Calculated properties

When trigonal Pt3SSe5 in P3m1 is calculated with PBE+D3(BJ), the density of states within about 0.4 eV of the Fermi energy is 0.241 states/eV per atom. When monoclinic ordered HfTe1.5S1.5 in Pm is calculated with PET-MAD-S 1.6 (machine-learned potential) (remark: doubtful: it includes the strain energy of another functional's geometry), the enthalpy of formation is -0.97 eV/atom. We ran DFT-LDA on As substituting for Sb in α-Cs3Sb2Cl9 in P321 (1 in 4) and found that its substitution energy is 0.30 eV. We ran PBE0@PBE on a 2D sheet of monoclinic Bi3SbTe6 in Cm (thickness 1 layer) and found that its calculated VBM–CBM gap is 1.91 eV. We ran PW91 on a neutral Ge vacancy (site 2 of 3) in SnGe3Si8 in P3m1 (36-atom cell) (remark: doubtful) and found that its net spin magnetic moment per cell is 0.000 Bohr magnetons. When Hg4ZnTe5 in I-4m2 is calculated with MACE-MPA-0+D3(BJ) (machine-learned potential), the single-crystal elastic constant C44 is 20.69 GPa, the Poisson's ratio (Hill) is 0.351, the longitudinal sound velocity vl (polycrystalline) is 2.841 km s⁻¹, the transverse elastic wave velocity in the polycrystal is 1.363 km s⁻¹ and the ΘD (elastic) is 140.9 K. When cubic GaSb(110) surface (17.3 Å thick layer) is calculated with HSE06@PBE, the calculated VBM–CBM gap is 0.95 eV. In the lab, bulk GaSb (F-43m) shows a band gap of 0.67 eV (298 K). When Bi substituting for S in CaPbS2 in R-3m (1 in 14) is calculated with DFT-LDA (remark: doubtful: it includes the strain energy of another functional's geometry), the substitution energy is 3.72 eV.